DFT results

DFT (r2SCAN) gives In5C3P (P63mc) a R at 589 nm of 38.98 %, a n(589 nm) of 3.917, an imaginary part of the refractive index at 589 nm of 1.225, a n(193 nm) of 1.556 and an imaginary part of the refractive index at 193 nm of 2.280. DFT (r2SCAN) predicts that tetragonal Pb₃S₂Te₄Zn₃ (P4mm, No. 99) has a R at 589 nm of 44.94 %, a n(589 nm) of 4.545, an imaginary part of the refractive index at 589 nm of 1.507, a n(193 nm) of 1.152 and an imaginary part of the refractive index at 193 nm of 1.863. DFT (r2SCAN) predicts that In2Al2NAs3 (Cmmm) has a R at 589 nm of 38.47 %, a n(589 nm) of 3.370, a n(193 nm) of 1.233 and an imaginary part of the refractive index at 193 nm of 2.373. DFT (r2SCAN) gives monoclinic HfO₆SbSr₂ (P2₁/c, No. 14) a R at 589 nm of 9.020 %, a n(589 nm) of 1.858, an imaginary part of the refractive index at 589 nm of 0.020, a n(193 nm) of 2.932 and an imaginary part of the refractive index at 193 nm of 0.566.